Calculated properties

Task: estimate the r2SCAN, harmonic result for tetragonal PdRhLaGe2 in P4/nmm.
Answer: r2SCAN frequency of the lowest optical mode at Γ (negative values denote imaginary frequencies) 66 cm^-1, highest zone-centre mode frequency from r²SCAN, neglecting LO–TO splitting 234 cm^-1, r2SCAN minimum phonon frequency ω_min over cell-doubling modes (< 0 if imaginary) 41 cm^-1, largest imaginary phonon frequency (r2SCAN, given as negative, 0 if none) 0 cm^-1, phonon cutoff frequency from r2SCAN 236 cm^-1 and mean vibrational frequency from the r²SCAN functional 143 cm^-1